| formula | space group | system | method | remark | surface energy σ [J m-2] |
|---|---|---|---|---|---|
| NbLuSr2O6 double perovskite (010) | - | 11.6 Å thick layer | HSE | - | 1.16 |
| monoclinic Ti3Pb2O8 (110) | C2/m, monoclinic | 16.0 Å thick layer | HSE | - | 0.54 |
| Pd5Zn | P-62m | (10-10) surface, 16.3 Å film | MS-B86bl | doubtful: it includes the strain energy of another functional's geometry | 1.70 |
| tetragonal Ru3Sc4Si (110) | P4/mmm, tetragonal | 4.6 Å thick layer | GGA-PBEsol | - | 1.88 |
| cubic SnN2 (001) | Pa-3, cubic | 7.6 Å thick layer | r²SCAN | - | 1.65 |
| orthorhombic Pb2CsCl5 (100) | Immm, orthorhombic | 4.3 Å thick layer | r²SCAN | - | 0.15 |
| tetragonal Ni8Nb (100) | I4/mmm, tetragonal | 15.0 Å thick layer | MACE-MPA-0 (machine-learned potential) | - | 2.42 |
| In2Ga2STe3 | R3m | (11-20) surface, 8.3 Å film | r²SCAN | - | 0.15 |
| Cd4ZnTe5 | Cm | (010) surface, 4.5 Å film | N12 | doubtful: it includes the strain energy of another functional's geometry | 0.13 |
| tetragonal SnS (001) | P4/nmm, tetragonal | 17.2 Å thick layer | DFT-LDA | doubtful: it includes the strain energy of another functional's geometry | 0.36 |
| monoclinic RhRu5Ta6 (110) | C2/m, monoclinic | 8.1 Å thick layer | vdW-DF2 | doubtful: it includes the strain energy of another functional's geometry | 2.48 |
| monoclinic ordered In0.5Ga0.5S (010) | C2/c, monoclinic | 11.9 Å thick layer | DFT-LDA | doubtful: it includes the strain energy of another functional's geometry | 0.33 |
| monoclinic AlNaSe2 (010) | C2/c, monoclinic | 13.2 Å thick layer | r²SCAN | - | 0.15 |
| orthorhombic GaRuMg (100) | Amm2, orthorhombic | 14.7 Å thick layer | GGA-PBEsol | - | 1.41 |
| cubic GaPd2Mg (110) | Fm-3m, cubic | 8.7 Å thick layer | r2SCAN-L | doubtful: it includes the strain energy of another functional's geometry | 1.00 |
| Tl2Cu2HfS4 | C2/m | (010) surface, 3.7 Å film | GGA-PBEsol | - | 0.40 |
| Rh4CoNi5 | C2/m | (100) surface, 12.8 Å film | DFT-LDA | doubtful: it includes the strain energy of another functional's geometry | 3.04 |
| tetragonal ordered Sr0.5Ca2.5Zn2 (110) | P4/mmm, tetragonal | 7.8 Å thick layer | HSE | doubtful: it includes the strain energy of another functional's geometry | 0.56 |
| orthorhombic SnAgNi2 (100) | Ama2, orthorhombic | 4.4 Å thick layer | r2SCAN+SOC | doubtful: it includes the strain energy of another functional's geometry | 0.98 |
| orthorhombic CuPd3Fe (100) | Cmcm, orthorhombic | 7.8 Å thick layer | EAM (force field) | - | 1.66 |
| tetragonal CoNb4As (101) | P4/mcc, tetragonal | 7.8 Å thick layer | GGA-PBEsol | - | 2.34 |
| tetragonal Sn4Cu (101) | P4/nbm, tetragonal | 8.6 Å thick layer | GGA-PBEsol | - | 0.54 |
| Pt6Ni5Zn | Immm | (001) surface, 5.7 Å film | GGA-PBEsol | - | 2.46 |
| trigonal IrMgRbCl6 (11-20) | P312, trigonal | 6.3 Å thick layer | HSEsol+SOC | doubtful: it includes the strain energy of another functional's geometry | 0.37 |